{"formula": "La2AgCu3Al4", "sg": "P-4m2", "case": "neutral Cu-on-Al antisite (site 3 of 3), 30-atom cell, from the pure elements", "xc": "HSE06", "remark": "doubtful: it includes the strain energy of another functional's geometry", "formation energy [eV]": 0.97}
{"formula": "Mo3ReS4Se4", "sg": "Pmm2", "case": "neutral selenium vacancy defect (next to 3 Mo), pure-element reservoirs, 24-atom supercell", "xc": "r2SCAN+D3(BJ)", "formation energy [eV]": 3.07}
{"formula": "YTaAl", "sg": "P4/nmm", "case": "neutral yttrium vacancy defect, pure-element reservoirs, 24-atom supercell", "xc": "OFR2", "remark": "doubtful: it includes the strain energy of another functional's geometry", "formation energy [eV]": 3.50}
{"formula": "Ir3Ni7", "sg": "C2/m", "case": "neutral hydrogen interstitial, Ir-rich case, periodic cell with 30 atoms", "xc": "MACE-MPA-0 (machine-learned potential)", "formation energy [eV]": 0.15}
{"formula": "Ta4W3Ru", "sg": "Pmmm", "case": "neutral nitrogen interstitial, pure-element reservoirs, 32-atom supercell", "xc": "r2SCAN+rVV10", "formation energy [eV]": -0.77}
{"formula": "BaIn4Ga3", "sg": "P4/mmm", "case": "neutral Ga vacancy (8-fold site), 32-atom cell, from the pure elements", "xc": "HSE06", "remark": "doubtful: it includes the strain energy of another functional's geometry", "formation energy [eV]": 0.07}
{"formula": "Zr10Ga6C", "sg": "P-31m", "case": "neutral zirconium vacancy defect (site 1 of 3), pure-element reservoirs, 34-atom supercell", "xc": "HSE06", "remark": "doubtful: it includes the strain energy of another functional's geometry", "formation energy [eV]": 3.11}
{"formula": "NbW3S6Se2", "sg": "P-6m2", "case": "neutral W interstitial, 36-atom cell, from the pure elements", "xc": "PET-OMAD-S (machine-learned potential)", "remark": "doubtful: it includes the strain energy of another functional's geometry", "formation energy [eV]": 1.62}
{"formula": "Cu8In3Sn", "sg": "Cm", "case": "neutral copper vacancy defect (site 4 of 4), pure-element reservoirs, 36-atom supercell", "xc": "LDA", "remark": "doubtful: it includes the strain energy of another functional's geometry", "formation energy [eV]": 0.94}
{"formula": "InGaP2", "sg": "R3m", "case": "neutral phosphorus vacancy defect (site 7 of 8), pure-element reservoirs, 48-atom supercell", "xc": "MACE-MPA-0 (machine-learned potential)", "formation energy [eV]": 2.45}
{"formula": "Ag2ZnGeTe4", "sg": "I-42m", "case": "neutral zinc antisite on the germanium site, pure-element reservoirs, 32-atom supercell", "xc": "HSE06", "remark": "doubtful: it includes the strain energy of another functional's geometry", "formation energy [eV]": 0.07}
{"formula": "In3Ga2N5", "sg": "Imm2", "case": "neutral In vacancy (site 2 of 2), 30-atom cell, from the pure elements", "xc": "r2SCAN", "formation energy [eV]": 5.95}
{"formula": "Sn5S6Se4", "sg": "P-3m1", "case": "neutral sulfur vacancy defect (site 1 of 3), pure-element reservoirs, 45-atom supercell", "xc": "LDA", "formation energy [eV]": 1.54}
{"formula": "Rh3Ni3Cu2Al8", "sg": "P4/mmm", "case": "neutral copper antisite on the rhodium site (site 1 of 3), pure-element reservoirs, 32-atom supercell", "xc": "HSE06", "remark": "doubtful: it includes the strain energy of another functional's geometry", "formation energy [eV]": 1.84}
{"formula": "Hf5TiC2N4", "sg": "P-3m1", "case": "neutral Hf vacancy (site 1 of 3), 36-atom cell, from the pure elements", "xc": "r2SCAN+SOC", "remark": "doubtful: it includes the strain energy of another functional's geometry", "formation energy [eV]": 4.97}
{"formula": "VTa2NbC4", "sg": "R3m", "case": "neutral Nb vacancy, 32-atom cell, from the pure elements", "xc": "PET-OMat-S (machine-learned potential)", "formation energy [eV]": 3.98}
{"formula": "Ti2SiAsTe2", "case": "neutral Te vacancy in a sheet, 24-atom cell, from the pure elements", "xc": "HSE06", "remark": "doubtful: it includes the strain energy of another functional's geometry", "formation energy [eV]": 2.72}
{"formula": "LaNi2GeN", "sg": "C2/c", "case": "neutral N vacancy, 30-atom cell, from the pure elements", "xc": "r2SCAN", "formation energy [eV]": 1.36}
{"formula": "Ca2RhZn3", "sg": "R-3m", "case": "neutral calcium vacancy defect, pure-element reservoirs, 24-atom supercell", "xc": "PET-OMat-S (machine-learned potential)", "formation energy [eV]": 1.11}
{"formula": "TiTaNb2N4", "sg": "P4mm", "case": "neutral nitrogen vacancy defect (next to 1 Nb, 1 Ta and 4 Ti), pure-element reservoirs, 32-atom supercell", "xc": "PBEsol", "formation energy [eV]": 2.60}
{"formula": "CaPdSeO6", "sg": "P312", "case": "neutral oxygen vacancy defect, pure-element reservoirs, 27-atom supercell", "xc": "MACE-MPA-0 (machine-learned potential)", "formation energy [eV]": 1.74}
{"formula": "Li6PO5Br", "sg": "F-43m", "case": "neutral O interstitial, 52-atom cell, from the pure elements", "xc": "HSE06", "remark": "doubtful: it includes the strain energy of another functional's geometry", "formation energy [eV]": 4.59}
{"formula": "Ba4Pd3", "sg": "I-43d", "case": "neutral native barium interstitial, Ba-rich case, periodic cell with 28 atoms", "xc": "r2SCAN+SOC", "remark": "doubtful: it includes the strain energy of another functional's geometry", "formation energy [eV]": 1.89}
{"formula": "BaCoS2O8", "sg": "C2/m", "case": "neutral He interstitial, 36-atom cell, from the pure elements", "xc": "HSE06", "remark": "doubtful: it includes the strain energy of another functional's geometry", "formation energy [eV]": 0.23}
{"formula": "V2Pt9Ag", "sg": "P4/mmm", "case": "neutral silver antisite on the platinum site (site 3 of 4), pure-element reservoirs, 24-atom supercell", "xc": "mBEEF", "remark": "doubtful: it includes the strain energy of another functional's geometry", "formation energy [eV]": 1.19}
{"formula": "Cs4Sb2O5", "sg": "Cm", "case": "neutral cesium vacancy defect (site 4 of 4), pure-element reservoirs, 44-atom supercell", "xc": "AM05", "remark": "doubtful: it includes the strain energy of another functional's geometry", "formation energy [eV]": 3.51}
{"formula": "Sr2Pd4As3", "sg": "C2", "case": "neutral boron interstitial, pure-element reservoirs, 36-atom supercell", "xc": "PET-MAD-S 1.6 (machine-learned potential)", "formation energy [eV]": 0.58}
{"formula": "In2Ga3Al3Sb8", "sg": "P1", "case": "neutral O interstitial, 32-atom cell, from the pure elements", "xc": "LDA", "remark": "doubtful: it includes the strain energy of another functional's geometry", "formation energy [eV]": -2.79}
{"formula": "Cu5AsSe6", "sg": "C2/m", "case": "neutral selenium vacancy defect (site 1 of 2), pure-element reservoirs, 36-atom supercell", "xc": "PET-OMAD-S (machine-learned potential)", "formation energy [eV]": 1.06}
{"formula": "CaMg5P4", "sg": "P-3m1", "case": "neutral phosphorus vacancy defect (next to 3 Ca and 4 Mg), pure-element reservoirs, 40-atom supercell", "xc": "PET-OMat-S (machine-learned potential)", "formation energy [eV]": 3.10}
{"formula": "LiZrRhPb", "sg": "F-43m", "case": "neutral Zr vacancy, 32-atom cell, from the pure elements", "xc": "PBEsol", "formation energy [eV]": 2.12}
{"formula": "YScCSe", "sg": "R3m", "case": "neutral scandium antisite on the yttrium site, pure-element reservoirs, 64-atom supercell", "xc": "SOGGA", "remark": "doubtful: it includes the strain energy of another functional's geometry", "formation energy [eV]": 0.25}